| Formula | Symmetry | Case | Theory | Theoretical smallest direct gap [eV] | expt. |
|---|---|---|---|---|---|
| Pb2Hg3SeTe4 | Imm2 | +3.6% shear strain between [001] and [100] | HSE06 | 1.224 | - |
| Mg3ZnO4 | Pm-3m | at 10 GPa | GW (G0W0 from PBE) | 6.121 | - |
| K2PtC2 | P-3m1 | - | GW (G0W0 from PBE) | 1.552 | - |
| Mg4ZrN4 | P-43m | +1.5% biaxial strain in the (001) plane, other dimensions held | PBE0@PBE | 4.354 | - |
| SnSi2O6 | C2 | - | PBE | 3.420 | - |
| MgInAlO4 | R3m | - | r²SCAN | 3.267 | - |
| chalcopyrite AgGaSe2 | I-42d | +4.5% biaxial strain in the (001) plane | PBEsol | 0.160 | unstrained AgGaSe2 (chalcopyrite, I-42d): band gap 1.8 eV (298 K) |
| AlPO4 (aluminium orthophosphate) | I-4 | +2% biaxial strain in the (001) plane | GW (G0W0 from PBE) | 8.957 | - |